Simulation summary

Task: estimate the PET-OMAD-S (machine-learned potential) result for CrB-type NbB (+1.5% shear strain between [001] and [010]).
Answer: lowest optical phonon frequency at Γ (imaginary shown as negative) 199.9 cm^-1

Q: What does DFT (PBEsol) give for tetragonal Sc2TaNbGe2 (scandium tantalum niobium germanide) (P-4m2, tetragonal)?
A: The bulk resistivity × MFP, c direction is 11.17 10⁻¹⁶ Ω m².

Q: What does r2SCAN meta-GGA give for trigonal Ba-Sr-Cu-Ga compound BaSrCu2Ga2 (P-3m1, trigonal) (remark: doubtful)?
A: The ħω_p,c is 3.375 eV.

Task: estimate the HSE06 hybrid DFT result for Mg4Zn2S4TeSe (Cm) (+3% shear strain between [001] and [010]) (remark: without LO-TO splitting).
Answer: maximum zone-center phonon frequency (no LO-TO splitting) 350 cm^-1